DFT results

ωB97M-V/C-PCM//B3LYP-D4 gives H3PO4-induced Si–O scission of Si(NH2)2(OH)-OSiH3 (SiON cluster model) in water (extra explicit waters: 3, etchant: 1 M, mechanism: associative) (remark: this method missed its lab check; the change with temperature is unreliable; probably overstates the barrier, as another protonated group would leave first; a lower path may exist) a log10 of the Eyring rate per bond in s⁻¹ (80 °C, 1 mol/L of etchant) of 2.6 and a log10 of the Eyring rate per bond in s⁻¹ (160 °C, 1 mol/L of etchant) of 4.5.